1. outward diffusion of C at the Si-terminated C49-TiSi₂(021) surface, axes a < c < b, 1.2 C atoms/nm², from its most stable site 2.37 to 4.73 Å deep to that up to 2.37 Å deep: RPBE on rescaled rev-vdW-DF2 geometries (remark: not checked against measurements; the real surface would probably be partly covered by its own adatoms; a lower route may have been missed; not the effective barrier, as the route passes a lower minimum that would trap the atom) energy of the saddle point relative to the starting site, without zero-point energy 1.74 eV
2. GaP, nearest-neighbor N_P–Hᵢ pair, charge 0, C3v symmetry, atom: the defect's H, with 1 N as neighbours: r²SCAN Einstein wavenumber ν̃_E in the stiffest direction with the remaining atoms held fixed 2748 cm⁻¹, ν̃_E (intermediate-stiffness axis, all other atoms fixed) 942 cm⁻¹, lowest principal Einstein frequency of the atom with the rest of the lattice held fixed 941 cm⁻¹
3. gallium zinc oxide (amorphous, 1 Ga per 1 Zn), Ga atom (bonded to 4 O; 3.44 Å from the defect) at an O vacancy (charge 0; the missing O was bonded to 1 Ga and 2 Zn; nearest metals Zn at 1.4 Å, Ga at 1.7 Å, Zn at 1.9 Å, Ga at 3.1 Å and Ga at 3.4 Å): r²SCAN (remark: not checked against measurements; a learned potential made the glass; with the core hole its sign may differ) Ga 1s binding energy shift without final-state effects, relative to the Ga average in the defect-free film -0.11 eV, defect-induced initial-state shift in the Ga 1s binding energy of the same atom 0.07 eV
4. monoclinic HfO₂ (#14), nearest-neighbor Ba_Hf–Ta_Hf pair, charge 0, spin 1/2, about C1 symmetry, nucleus: O with 2 Hf at 2.00 to 2.06 Å, 1 O at 2.04 Å and 1 Ba at 2.45 Å, 2.04 Å from the atom with the most spin: PBEsol on HSE06 geometries (remark: this charge is never the stable one) ¹⁷O isotropic hyperfine coupling constant -46.2 MHz, A_dip(¹⁷O) (A∥ = A_iso + 2A_dip) -65.0 MHz, ¹⁷O C_Q -5.51 MHz, Voronoi atomic spin population ρ 0.399 electrons
5. Ir (#225), antimony impurity atoms dissolved: PBEsol on r²SCAN geometries (remark: the same calculation in r2SCAN missed its lab check on differences between solutes) Q_vac (equilibrium, from the most stable site) 4.06 eV
6. amorphous MgAl2O4, one Kr atom, at one cell's lowest site, centred 2.31 Å from the nearest atom of the undisturbed glass, closest contact Kr to Mg 2.60 Å: PBE0-D3(BJ) on r²SCAN+rVV10 geometries (remark: not checked against measurements; a learned potential made the glass; bonds of the glass change) incorporation energy E_inc (free-gas reference, negative means bound) 1.11 eV
7. bare α-Al2O3(0001), F atom (in C5HF6O2; bonded to C; one of 6 alike) of reacted hexafluoroacetylacetone (enol) (split into C5HF6O2 (on Al) and H (on O)), coverage 0.73 per nm²: PBEsol ΔSCF on r²SCAN+rVV10 geometries (remark: not checked against measurements; other products may be lower) F 1s chemical shift relative to F bonded to C in gas-phase Hhfac, mean over 6 alike atoms -0.72 eV
8. the reaction HI* → H* + I* on Mo(110) precovered with 2.9 (CH3)3CN per nm², 1.75 nm² cell: harmonic transition-state theory on r²SCAN+rVV10//rev-vdW-DF2 (remark: the same calculation in rev-vdW-DF2 missed its lab check on clean surfaces' barriers; any barrier to entering the layer is left out; the saddle is mainly another motion than the bond's breaking) log10 of the reactive sticking probability at 300 °C, assuming no blocking by the layer 0.0
9. CdI2-type HfS₂, Tiᵢ: HSE06 (remark: a lower state may be missing; a less sure level; this method missed its lab check on levels) zero-phonon line energy E_ZPL for capture of a hole by the defect with charge +2 0.94 eV, relaxation energy for hole capture in charge state +2 0.46 eV, average phonon energy for hole capture in charge state +2 33 meV, S (Huang–Rhys, lower bound) for h⁺ capture at q = +2 14.1, classical barrier height E_b for nonradiative h⁺ capture at q = +2 0.13 eV, PL peak position for radiative hole capture by the +2 charge state 0.48 eV
10. rhenium cluster (n = 3) on a bare RuAl(110) substrate, no reaction with the surface: PBEsol (remark: the same calculation in r2SCAN+rVV10 missed its lab check) energy difference between heaped or upright and flat-lying structures (former minus latter) 1.41 eV
11. indium gallium oxide (amorphous, 2 In per 1 Ga), O atom (bonded to 3 In and 1 Ga; 3.16 Å from the defect) at an O vacancy holding two H (charge +2; as one H on metal and a hydroxyl; the missing O was bonded to 2 In and 1 Ga; nearest metals Ga at 1.9 Å, In at 2.2 Å, In at 2.2 Å, In at 3.4 Å and In at 3.7 Å): r²SCAN (remark: not checked against measurements; a learned potential made the glass; without the cell's charged background, about 0.2 eV higher per unit of positive charge; with the core hole its sign may differ) O 1s binding energy shift without final-state effects, relative to the O average in the defect-free film 0.09 eV, defect-induced initial-state shift in the O 1s binding energy of the same atom 0.09 eV
12. Al₀.₇₅Sc₀.₂₅N (wurtzite), Zr content 6.25% of cation sites, compensating cation vacancies 2.08% of cation sites, (0001) layer under equibiaxial strain of +1%, one Al₃₂Sc₁₂Zr₃N₄₈ special quasi-random cell, domain-wall-free polarity inversion through the h-BN-like layered structure: r²SCAN+rVV10 (remark: this method missed its lab check; real films switch at far lower fields) ideal coercive field from the steepest point of the switching energy profile, forward 16.9 MV/cm, E_c,int from the path's maximum slope, backward direction 16.2 MV/cm
13. aqueous cleavage of the Si-O bond of Si(OH)3-OC2H5 (a cluster model of deposited SiO2) by HF with H3O⁺, associative reaction path, 1 M etchant as a preformed complex, 3 added explicit waters: ωB97M-V/SMD//B3LYP-D4 (remark: this method missed its lab check) gas-phase ΔE_el part of the activation Gibbs energy at 25 °C -70.3 kJ/mol, solvation part of ΔG_act (continuum model, T = 25 °C) 56.5 kJ/mol, ZPE correction to the activation free energy at 25 °C 13.9 kJ/mol, ΔH‡_thermal (25 °C, excl. ZPE) -3.1 kJ/mol, −TΔ‡S (25 °C) 62.7 kJ/mol
14. reconstructed F-terminated a-SiO₂ surface, one impact of a neutral 50 eV Ar atom, perpendicular impact aimed 0.81 Å off the topmost F and 1.47 Å off Si 1.3 Å under the top, slab held at 0 K, depths counted downward from the highest host atom, negative above it: r²SCAN molecular dynamics (remark: the total energy wasn't well conserved; one trajectory, not a mean; a learned potential made the glass) lattice kinetic energy of the slab at time 0.8 fs 0.00 eV, lattice kinetic energy of the slab at time 5 fs 0.00 eV, lattice kinetic energy of the slab at time 9.2 fs 0.03 eV, lattice kinetic energy of the slab at time 13.6 fs 1.61 eV, lattice kinetic energy of the slab at time 16.6 fs 7.24 eV, lattice kinetic energy of the slab at time 18.9 fs 12.44 eV
15. bixbyite Y₂O₃, nearest-neighbor Zr_Y–Oᵢ pair, Y site (6 × O, 2.25–2.33 Å), q = -1: r²SCAN 3-atom average of the O net atomic charge (Bader) at 3.5 Å from the defect center -1.45 e, 2-atom average of the Y net atomic charge (Bader) at 3.7 Å from the defect center 2.19 e, Bader charge of one O atom 5.0 Å from the defect center -1.47 e, Bader charge of one O atom 5.3 Å from the defect center -1.47 e, Bader charge of one Y atom 5.4 Å from the defect center 2.20 e
16. the reaction Si3H8* → SiH3SiH2SiH2* + H* on Si-terminated IrSi(011) (axes b < a < c) precovered with 5.1 F per nm², 1.57 nm² cell: harmonic transition-state theory on optB88-vdW//rev-vdW-DF2 (remark: the same calculation in rev-vdW-DF2 missed its lab check on clean surfaces' barriers; an adsorbed state may be short-lived; it may split as it lands) log10 of the forward rate constant in s⁻¹ at 200 °C 10.1, log10 of the forward rate constant in s⁻¹ at 300 °C 10.5, log10 of the forward rate constant in s⁻¹ at 400 °C 10.8
17. orthorhombic YF3 (Pnma), Ca on Y's site: r²SCAN d_min(Ca–F), q = 0 2.24 Å, displacement of Ca from the lattice site in charge state 0 0.21 Å
18. amorphous In-Ga-Zn oxide (In:Ga:Zn = 5:1:3), O atom (neighbours In at 2.05 Å (which has 5 O), Zn at 2.05 Å (4 O), Zn at 2.06 Å (4 O), In at 2.16 Å (5 O); 2.5 Å from the defect) at an O vacancy (charge +2; the missing O was bonded to 2 In and 2 Zn; nearest metals In at 2.3 Å, In at 2.5 Å, Zn at 2.5 Å, Zn at 2.7 Å and Zn at 2.8 Å), 1 eV broadening, energy scale calibrated to ZnO's measured peak: r²SCAN with half a core hole (remark: not checked against measurements; a learned potential made the glass; includes a lasting rearrangement of the glass) O K-edge absorption cross section at the 1st of 3 peaks 1.23 Mb, X-ray absorption cross-section σ at the 2nd of 3 O K-edge peaks 0.86 Mb, maximum cross-section of the 3rd of 3 peaks in the O K-edge absorption spectrum 0.75 Mb
19. amorphous InGaZnO₄ with 6.9×10¹⁴ OH/cm², reaction O-H* + O-GaEt2* → (O)2GaEt* + C2H6 (later ligand exchange; following O-H* + GaEt3 → O-GaEt2* + C2H6; the grafted Ga is bonded to two O of the surface), surface cell area 1.16 nm²: HSE06-D3(BJ)//r²SCAN+rVV10 (remark: not checked against measurements; one patch of a glass that a learned potential made) reaction energy ΔE_r to the isolated products 0.01 eV, reaction energy to the adsorbed products, before desorption 0.90 eV
20. Ti₅Si₃ (#193), Mn₅Si₃-type, uniaxial tension along [101̄0], other stress components relaxed: r²SCAN (remark: past the first instability in r2SCAN) Ti-Si bond length (most elongated bond of this type) under a tensile strain of 20% 3.122 Å, Ti-Si bond length (most elongated bond of this type) under a tensile strain of 22.5% 3.209 Å, Ti-Si bond length (most elongated bond of this type) under a tensile strain of 25% 3.300 Å, Ti-Si bond length (most elongated bond of this type) under a tensile strain of 27.5% 3.397 Å, Ti-Si bond length (most elongated bond of this type) under a tensile strain of 30% 3.663 Å
21. gallium zinc oxide (amorphous, 1 Ga per 5 Zn), Zn atom (bonded to 5 O; 3.60 Å from the defect) at an O vacancy holding one H (charge +1; as H on metal; the missing O was bonded to 4 Zn; nearest metals Zn at 1.9 Å, Zn at 2.0 Å, Zn at 2.0 Å, Zn at 2.4 Å and Zn at 3.1 Å): HSE06 on r²SCAN geometries (remark: such values missed their lab check; a learned potential made the glass) ⁶⁷Zn C_Q 18.4 MHz
22. RhSi (#62), Cl at a vacancy trap on the Si sublattice, Cl adjacent to 6 Rh and 2 Si: RPBE on rescaled r²SCAN geometries (remark: not checked against measurements) interstitial Cl–vacancy binding energy without zero-point correction (positive = attractive) 4.59 eV, Cl–vacancy binding energy (relative to interstitial Cl, positive for attraction, with r2SCAN ZPE correction) 4.60 eV
23. defect complex of W_Ga and H near the interface of amorphous HfO₂ on amorphous InGa₃Zn₂O₈, in the amorphous InGa₃Zn₂O₈, 1.5 Å away from interface 1: r²SCAN (remark: one site in one model; includes a wider rearrangement of the stack; binding against interstitial H probably comes from the glass's unlike sites, not an attraction; not checked against measurements) binding energy of H relative to interstitial H at 4.9 Å into the amorphous InGa₃Zn₂O₈, positive for bound, E_F at the a-InGa₃Zn₂O₈ midgap 0.54 eV
24. clean W(110), ordered monolayer of the phosphonic acid C11H26NO3P (R-PO(OH)2 → RPO3H* + ½ H2, R = 11-aminoundecyl), areal density 3.54 nm⁻², 1-molecule supercell: optB88-vdW on rev-vdW-DF2 geometries (remark: not checked against measurements; noisy by about 0.05 eV) Φ_bare 5.06 eV
25. indium zinc oxide (amorphous, 1 In per 1 Zn), In atom (neighbours O at 2.07, 2.08, 2.12, 2.14 and 2.18 Å; nearest metal Zn at 3.00 Å; 4.43 Å from the defect) at an O vacancy holding one H (charge 0; as H on metal; the missing O was bonded to 2 In and 1 Zn; nearest metals Zn at 1.9 Å, In at 2.1 Å, In at 2.9 Å, In at 3.2 Å and In at 3.4 Å): HSE06 on r²SCAN geometries (remark: a learned potential made the glass; it may ionize in a larger cell; this form is never the stable one in HSE06) site-projected s spin magnetisation (PAW sphere) 0.004 electrons, p component of the local spin magnetization in the PAW sphere 0.003 electrons, spin-up minus spin-down d occupation in the atom's PAW sphere 0.001 electrons
26. single-layer α-In₂Se₃-structured GaInTe₃ with atomic planes Te/Ga/Te/In/Te from the bottom up, relaxation started from the polar configuration with the tetrahedral metal site below the octahedral one: r²SCAN+rVV10 (remark: not checked against measurements) closest Ga–Te contact around 4-coordinate Ga 2.54 Å, longest Ga-Te distance for 4-coordinate Ga 2.71 Å, closest In–Te contact around 6-coordinate In 2.87 Å, longest In-Te distance for 6-coordinate In 3.05 Å
27. 4H-SiC (P63mc), Pt on Si's site, 4H polytype, charge +1, spin 1/2, on the hexagonal site of Si, about Cs symmetry, nucleus: Pt with 4 C at 2.01 to 2.07 Å, part of the defect and with the most spin: PBEsol on HSE06 geometries (remark: transition-metal guests' couplings missed their lab check; much of the isotropic part may be the PAW potential's error; the orbital term is left out, and may be large) isotropic ¹⁹⁵Pt hyperfine coupling constant A_iso -298 MHz
28. reaction Ni(CH2CHCH2)(Cp)* → Ni(CH2CHCH2)* + (Cp)* on Si-terminated NiSi2(111) precovered with 5.2 CH2CHCH2 per nm², 1.15 nm² surface supercell: RPBE//rev-vdW-DF2 (remark: the surface itself rearranges; the layer rearranges into a lower form than its reference; counts from the reactant's rearranged layer; the top may be too high, as its layer is in a higher form than the reactant's; the search may have missed a lower arrangement of the layer; a lower path may have been missed; only an estimate, as no saddle converged; the reactant is unbound in this method, so this means little) activation barrier relative to the adsorbed reactant 5.09 eV
29. interstitial H near SiO₂ on Si-strained Si₀.₇₅Ge₀.₂₅(110), Si₀.₇₅Ge₀.₂₅, 0.3 Å from interface 1, bonding to Si: 2 at charge +1, 1 at charge -1: HISS (remark: one site in one model; the same calculation in HSE06 missed its lab check) ε(+1/-1) − E_VBM, Si₀.₇₅Ge₀.₂₅ 0.77 eV
30. the reaction SiF3I* → SiF2I* + F* on Si-terminated Mo5Si3(110): harmonic transition-state theory on optB88-vdW//rev-vdW-DF2 (remark: the same calculation in rev-vdW-DF2 missed its lab check on barriers; the saddle is mainly another motion than the bond's breaking) log10 of the forward rate constant in s⁻¹ at 200 °C 2.6, log10 of the forward rate constant in s⁻¹ at 300 °C 4.2, log10 of the forward rate constant in s⁻¹ at 400 °C 5.4, lg(k_rev/s⁻¹) at 300 °C, site-normalised, unit coverages -0.8, log10 of the reactive uptake coefficient per gas-surface collision at T = 300 °C -8.7
31. zinc blende SiGe, Ni_Si, ordered alloy, lowest-energy configuration for each charge state: HSE06 (remark: not checked against measurements) minimum eigenvalue of the elastic dipole tensor P(q = +1), electron chemical potential at the VBM (positive for a defect that expands the host) -4.6 eV, median eigenvalue of P_ij for q = +1 and E_F = E_v (positive = lattice expansion) -4.6 eV, highest elastic dipole principal value for the defect with charge +1, Fermi level at the top of the valence band (expansion positive) 2.4 eV
32. gaseous Se(iPr)2, name: diisopropylselenium: binary-encounter-Bethe (BEB) theory on G0W0 levels//ωB97X-D3(BJ) (remark: not checked against measurements) electron-impact ionisation rate coefficient for Maxwellian electrons at kT = 2 eV 9.1e-16 m³/s, electron-impact ionisation rate coefficient for Maxwellian electrons at kT = 3 eV 6.1e-15 m³/s, electron-impact ionisation rate coefficient for Maxwellian electrons at kT = 5 eV 3.5e-14 m³/s, electron-impact ionisation rate coefficient for Maxwellian electrons at kT = 10 eV 1.7e-13 m³/s